1. amorphous InGaZnO_x (In/Ga/Zn molar ratio 5/1/3), Zn atom (bonded to 5 O; 3.82 Å from the defect) at an O vacancy holding two H (charge +2; as one H on metal and a hydroxyl; the missing O was bonded to 3 In and 1 Ga; nearest metals Ga at 1.8 Å, In at 2.3 Å, In at 2.3 Å, In at 2.3 Å and In at 3.5 Å): r2SCAN (remark: such values missed their lab check; a learned potential made the glass) electric quadrupole interaction constant C_Q(⁶⁷Zn) -6.6 MHz, electric-field-gradient (EFG) asymmetry η 0.43
2. Al(CH3)2Cp adsorbed on Al/Ir-terminated IrAl(110): detailed balance with unit sticking on r2SCAN+rVV10//rev-vdW-DF2 (remark: the same calculation in rev-vdW-DF2 missed its lab check on binding energies) base-10 logarithm of the desorption rate constant in s⁻¹ at 200 °C -17.1, base-10 logarithm of the desorption rate constant in s⁻¹ at 300 °C -10.4, base-10 logarithm of the desorption rate constant in s⁻¹ at 400 °C -5.8
3. bare W(110), reaction Zr(NMe2)4 → Zr(NMe2)3* + NMe2* (Zr(NMe2)4 = tetrakis(dimethylamido)zirconium) at a full inhibitor layer of acetylacetone (enol) (bound by Hacac → C5H7O2* + ½ H2; 2.7 per nm²), 1.48 nm² cell, gas at 10 Pa: transition-state theory on optB88-vdW//r2SCAN+rVV10 (remark: not checked against measurements; from a constrained structure, not a true saddle; the inhibitors move aside, over an unknown barrier; the product can fall back, so it assumes a further step that takes 1 s; with estimated vibrations) lg(r_net / s⁻¹) per site, competing pathways excluded, T = 150 °C -33.9, lg(r_net / s⁻¹) per site, competing pathways excluded, T = 250 °C -31.3, lg(r_net / s⁻¹) per site, competing pathways excluded, T = 350 °C -29.6
4. silicon–hydrogen bond scission in Si(OH)F2-H on reaction with HF2⁻ under aqueous conditions, 3 additional explicit water molecules, 1 M etchant, associative mechanism: r2SCAN-D4/SMD//B3LYP-D4 (remark: this method missed its lab check; in ωB97M-V/SMD it lies below a neighboring minimum, so is no barrier from that side) free energy of the Si–F bond-forming transition state TS1 relative to the isolated reactants at 25 °C 10.4 kJ/mol
5. gas-phase reaction SnH3(NEt2) → SnH3 + NEt2: a collision-limit estimate on PBE0-D3(BJ) (remark: not checked against measurements) log₁₀ of the upper-bound high-pressure-limit rate coefficient in s⁻¹ at 200 °C -7.2, log₁₀ of the upper-bound high-pressure-limit rate coefficient in s⁻¹ at 300 °C -2.8, log₁₀ of the upper-bound high-pressure-limit rate coefficient in s⁻¹ at 400 °C 0.4
6. C2H5(ads) → CH3CH(ads) + H(ads) on Al-terminated γ-TiAl(110): harmonic transition-state theory on rev-vdW-DF2 (remark: this method missed its lab check on barriers) log10 of the forward rate constant in s⁻¹ at 200 °C 6.6, log10 of the forward rate constant in s⁻¹ at 300 °C 7.6, log10 of the forward rate constant in s⁻¹ at 400 °C 8.3, base-10 logarithm of the per-site reverse rate constant in s⁻¹ at 300 °C and unit coverages 2.6
7. gaseous ZrCpH, name: (cyclopentadienyl)hydridozirconium: ωB97M-V//ωB97X-D3(BJ) (remark: a ground state's spin is unsure) energy of the optimised anion relative to the vertically formed anion -0.03 eV
8. the reaction CCHCHCHCCHC* → CCHCHCHC* + CHC* on Ir(111): rev-vdW-DF2 (remark: this method missed its lab check) energy barrier for the surface reaction from the adsorbed initial state 1.61 eV
9. vacuum-separated ZrO2 (001) slab containing 6 cation planes and constructed from the non-centrosymmetric orthorhombic structure (space group Pca2_1), polarization along the c axis, (1×2) surface cell, 1 O²⁻ added to the positive side and 1 removed from the negative side per 53 Å²: one-shot HSE06 on r2SCAN+rVV10 orbitals and geometries (remark: not checked against measurements; the k-mesh can miss a band edge) ionization potential (IP) on the positive-polarization side 7.66 eV, ionization potential of the negatively polarized surface 8.27 eV, EA (positive polar face) 3.10 eV, χ (P⁻ surface) 3.70 eV, calculated band-gap energy (counting any surface states) 4.56 eV
10. carborundum (SiC) in P63mc, Zr substituting for Si at the (0001) single Shockley-type stacking fault, (3,1) in Zhdanov notation,, polytype 4H, Zhdanov numbers along the outward normal of the Si face, net charge 0: r2SCAN (VASP) ΔV_rel at a site remote from the fault plane 10.8 Å3
11. gas-phase reaction Co(acac)2 → Co(CH3C(O)CHCO)(acac) + CH3, acac: acetylacetonate: a collision-limit estimate on ωB97M-V//PBE0-D3(BJ) with Lindemann falloff (remark: not checked against measurements; spin-contaminated; a ground state's spin is unsure) lg(k_upper / s⁻¹) at 300 °C, 100 Pa of N2 -13.5
12. gas-phase DI channel e⁻ + AlHBr → 2e⁻ + AlBr⁺ + H: ωB97M-V//ωB97X-D3(BJ) (remark: not checked against measurements) thermochemical threshold at 0 K 10.45 eV
13. gas-phase reaction Hf(NH2)(NMe2)3 → Hf(NH2)(NMe2)2 + NMe2: ωB97M-V//PBE0-D3(BJ) (remark: not checked against measurements) ΔH_diss(298 K) of the bond 390.1 kJ/mol, reaction Gibbs free energy at 298 K and 1 bar 336 kJ/mol, reaction Gibbs free energy at 500 K and 1 bar 298 kJ/mol, reaction Gibbs free energy at 700 K and 1 bar 261 kJ/mol
14. the gas-phase reaction TiCp(OMe)3 + H2O → TiCp(OH)(OMe)2 + MeOH: PBE0-D3(BJ) imaginary frequency of the transition state (absolute value) 777 cm^-1, interatomic distance between oxygen and hydrogen in the transition state, for the bond that breaks 1.189 Å, interatomic distance between titanium and oxygen in the transition state, for the bond that breaks 2.091 Å, transition-state O-H bond length (bond being formed) 1.203 Å, transition-state Ti-O bond length (bond being formed) 2.140 Å
15. wurtzite-structure AlN with 16.7% of its cation sites occupied by Lu, (0001) film, in-plane biaxial strain -3%, a single quasi-random Al40Lu8N48 configuration: LDA (remark: not checked against measurements) v_L along c at constant D 8.52 km/s
16. Sn-substituted Pca2₁ ZrO2, 12.5% of cation sites, fully relaxed, one Zr28Sn4O64 SQS, uniform switching through the tetragonal P4_2/nmc structure: r2SCAN (remark: not checked against measurements) ΔE_sw (switching barrier) 39.3 meV per formula unit, ΔE between final and initial polarization states, E_final − E_initial, with dopants kept on their original sites 1.5 meV per formula unit, P_s = ΔP/2 along the c axis 44.6 μC/cm2
17. Al0.67Sc0.33N (wurtzite), Hf content 18.8% of cation sites, compensating cation vacancies 6.25% of cation sites, zero external stress, random alloy modelled by one Al20Sc16Hf9N48 SQS, no domain walls: r2SCAN (remark: not checked against measurements) piezoelectric stress constant e33 4.67 C/m2, piezoelectric stress constant e31 -0.80 C/m2, piezoelectric stress constant e15 -0.04 C/m2, effective piezoelectric stress coefficient e31,f of a clamped film -5.50 C/m2
18. gas-phase dissociative ionization e⁻ + FeCpH(CO)2 → FeCp(CO)2 + H⁺ + 2 e⁻: ωB97M-V//ωB97X-D3(BJ) (remark: not checked against measurements) thermochemical threshold at 0 K 16.06 eV
19. gaseous P(tBu)Cl2⁻, doublet, anion of: (tert-butyl)dichlorophosphine: ωB97X-D3(BJ) distance between the central P atom and a coordinating C atom 1.899 Å, shortest central atom–ligand distance d(P–Cl) 2.347 Å, longest P–Cl distance from the central atom to a ligand 2.383 Å, C-P-Cl bond angle (min.) 94 degrees, largest ∠C–P–Cl 95 degrees, bond angle ∠(Cl–P–Cl) 145 degrees
20. wurtzite AlN with Ca on 8.33% of the cation sites and Ti on 8.33% of the cation sites, (0001) film at +3% biaxial strain, one quasi-random Al40Ca4Ti4N48 cell: LDA (remark: the same calculation in r2SCAN+rVV10 missed its lab check) electronic dielectric constant in the basal plane 5.17, extraordinary component of the high-frequency dielectric tensor, E ∥ c 5.50
21. aqueous-phase ligand exchange between [Hf(OH)4(H2O)2] and CH4N2O yielding [Hf(CH4N2O)(OH)4(H2O)] + H2O, ligand, in any protonation state: urea: PBE0-D3(BJ)/SMD//B3LYP-D4 with 12 explicit outer waters (remark: not checked against measurements, and ωB97M-V/SMD's mean absolute error on binding constants is 1.8 log units) decadic logarithm of K_eq at 25 °C 0.9
22. product complex of the vapor-phase ligand redistribution IrF6 + SiH2Cl2 → IrClF5 + SiH2ClF, on the quartet potential energy surface: ωB97X-D3(BJ) ΔS(298 K, 1 bar) relative to separated reactants -131.2 J/(mol K), r_F–Si (extra reactant–reactant bond) 1.90 Å, F-Si Mayer bond order (extra bond between the reactants) 0.51, Hirshfeld charge of the first reactant fragment -0.31 e, α minus β electron population on the first reactant's atoms 2.06
23. m-hafnium(IV) oxide, substitutional S impurity at the O site (S_O), 3-fold Hf-coordinated O site, mean distance 2.08 Å, total magnetic moment 0 μB for q = +2 and 1 μB for q = +1: HISS (remark: it has rearranged away from the named sites; a lower electronic state was found; one charge is never the lowest (negative U); such values missed their lab check) reorganisation energy λ for q = +2, starting at the q = +1 equilibrium geometry 2.72 eV, Huang–Rhys factor on the q = +2 potential energy surface, starting from the q = +1 structure 49, ħω_eff, charge state q = +2, along the +2/+1 configuration coordinate 54 meV, reorganisation energy λ for q = +1, starting at the q = +2 equilibrium geometry 2.41 eV, Huang–Rhys factor on the q = +1 potential energy surface, starting from the q = +2 structure 81, ħω_eff, charge state q = +1, along the +2/+1 configuration coordinate 27 meV
24. single Cu adatom on the Hf(0001) surface: RPBE (remark: the same calculation in r2SCAN+rVV10 missed its lab check on metal adatoms; the slab's magnetism may be an artefact) adatom binding energy relative to the free atom (negative = bound) -3.209 eV
25. amorphous Hf2Si2O5N2, reaction Si-N + H2O → Si-OH + H-N of one molecule with one Si-N bond, at one 1.69 Å bond picked as typical, with the attacked Si bonded to 2 O and 2 N, and the leaving N to 3 Si at angles of 120° and 151° to the bond: PBE0-D3(BJ) on r2SCAN+rVV10 geometries (remark: barely checked against measurements; a learned potential made the glass; other bonds change too; probably about 0.2 eV too low, to judge by coupled cluster on molecules; the search is unsure in glasses with a metal; the attacked bond doesn't fully break) ΔE‡ (relative to the separated gas molecule and glass) 1.62 eV
26. clean Si-Co-Si trilayer-terminated CoSi2(111), N atom (bonded to 2 H and C, and to Si of the surface) of intact adsorbed aniline, adsorbed at a surface density of 0.91 × 10¹⁴ per cm²: RPBE ΔSCF on r2SCAN+rVV10 geometries (remark: not checked against measurements) core-level N 1s binding-energy shift (relative to N bonded to 2 H and C in gaseous aniline, after adding the adsorbate-free surface's work function) 0.81 eV
27. t-HfO2:Y (P42/nmc) with 6.25% Y on the cation sublattice and 1.56% charge-compensating V_O on the O sublattice, epitaxially strained to the (111) plane of the polar phase at +3% biaxial strain, in its own lowest-energy orientation, single Hf30Y2O63 SQS: r2SCAN (remark: not checked against measurements; the tetragonal cell is distorted, and is tetragonal only on average) tr(ε_∞)/3 4.59
28. the gas-phase reaction Hf(iPr)4 → HfH(iPr)3 + propene: transition-state theory on PBE0-D3(BJ) (remark: not checked against measurements; the saddle lies below the separated products) log10 k∞ (s⁻¹) at 200 °C -0.7, log10 k∞ (s⁻¹) at 300 °C 1.6, log10 k∞ (s⁻¹) at 400 °C 3.3
29. gas-phase reaction SiI → Si + I: CCSD(T)//PBE0-D3(BJ) ΔH_diss(298 K) of the bond 290.4 kJ/mol
30. unmodified copper (111), ordered monolayer of the carboxylic acid C5H10O2 (R-COOH → RCOO* + ½ H2, R = butyl): optB88-vdW on rev-vdW-DF2 geometries (remark: this kind of calculation missed its lab check) optimal packing density among 3.64, 4.55 and 5.21 (lowest energy per molecule) 4.55 molecules/nm²
31. single Mo adatom on the Al(110) surface: RPBE (remark: the same calculation in r2SCAN+rVV10 missed its lab check on metal adatoms; the adatom is metastable, as it's lower once it enters or rearranges the surface) adatom binding energy relative to the free atom (negative = bound) -4.309 eV
32. CaF2 in Fm-3m, P on F's site: HSE06 (remark: the carriers may be the host's own; a charge may not be stable) highest stable defect charge state 6 e